Q: What does r2SCAN+rVV10 give for Tl₂YCuTe₃ (P6₃/mmc)?
A: The G-modulus is 19.6 GPa and the elastic modulus (E) is 50.2 GPa.

Task: estimate the DFT-r2SCAN result for LiAgF₃ (P2₁/c).
Answer: D_calc 4.39 g/cm^3, decomposition energy ΔE_d (compound minus competing phases) 48 meV per atom and crystal binding energy relative to isolated atoms 3.43 eV atom⁻¹

Q: What does r2SCAN+U give for Ca2Mn2ScO7 (P1)?
A: The V/N is 11 A^3/atom.

Task: estimate the DFT-PBE result for Y₅Ni₂Te₂ (Cmcm).
Answer: D_calc 6.01 g/cm^3, decomposition energy ΔE_d (compound minus competing phases) -15 meV per atom, crystal binding energy relative to isolated atoms 4.75 eV atom⁻¹ and D(E_F) 0.93 per eV per atom